First-principles data

Na2SnS3(131) [C2/m] by r²SCAN+rVV10 => surface energy γ 0.4 J/m2
LiLu2AgO4(001) [P2/m] by r²SCAN+rVV10 => surface energy γ 0.7 J/m2
Zn2PtO4(31-1) [Cm] by DFT-r2SCAN (remark: may be polar) => surface energy γ 1.6 J/m2
TbYB4(20-23) [P6/mmm] by r²SCAN+rVV10 => surface energy γ 2.2 J/m2
Sr2Ca3LaCu2Zn4Si6(132) [C2/m] by DFT-r2SCAN => surface energy γ 1.0 J/m2
thallium indium sulfide-II(0001) by r²SCAN+rVV10 (remark: may be polar) => surface energy γ 0.8 J/m2
MoZn4In7Sn4Sb15Br(01-1) [P1] by r²SCAN+rVV10 => surface energy γ 0.6 J/m2
LiVO3·H2O(10-2) [P21/m] by r²SCAN+rVV10 => surface energy γ 0.5 J/m2